When Mg3Ni3MnO8 [R-3m] is calculated with r²SCAN+U, the cell volume per atom is 9.7 Å³ per atom.
We ran r2SCAN meta-GGA on V2Os3Si [P-3m1] and found that its net magnetic moment μ is 0.00 μB per atom.
When EuNiO3 [Pnma] is calculated with DFT (PBE), the ΔEf is -1.85 eV atom⁻¹.
When CeFeCoP2 [I-4m2] is calculated with r2SCAN meta-GGA, the calculated bandgap is 0.00 eV.
We ran r2SCAN meta-GGA on KCuF5 [P-1] and found that its calculated bandgap is 1.01 eV.
When VO2 [Fd-3m] is calculated with r²SCAN+U, the largest local moment is 0.81 μ_B, the saturation magnetisation μ_0M_s is 0.17 T, the spin polarization ratio at the Fermi energy (absolute value) is 100 % and the energy by which FM order is favored over the best competing order is 50 meV per magnetic atom.
When Na2CoP2O7 [P-1] is calculated with r2SCAN meta-GGA, the largest local moment is 2.62 μ_B, the saturation magnetisation μ_0M_s is 0.00 T and the energy by which FM order is favored over the best competing order is -1 meV per magnetic atom.
When YMnNi4 [F-43m] is calculated with r2SCAN meta-GGA, the net magnetic moment μ is 0.94 μB per atom.
We ran r²SCANh on Cu2ZnTiS4 [I-4] and found that its calculated smallest direct band-gap energy Eg,dir is 1.95 eV and its density is 4.05 g/cm³.
We ran r²SCAN+rVV10 on SrCaAt4 [P2/m] and found that its calculated bandgap is 3.36 eV.
When Nb3Ni3B2P [P-62m] is calculated with r2SCAN meta-GGA, the density is 8.03 g/cm³, the formation energy with respect to competing phases is 61 meV per atom, the crystal binding energy relative to isolated atoms is 6.11 eV atom⁻¹ and the Fermi-level density of states is 0.48 per eV per atom.
When CoNiAl2 [P4/mmm] is calculated with r2SCAN meta-GGA, the largest local moment is 0.99 μ_B, the saturation magnetisation μ_0M_s is 0.25 T, the spin polarization ratio at the Fermi energy (absolute value) is 33 % and the energy by which FM order is favored over the best competing order is 27 meV per magnetic atom.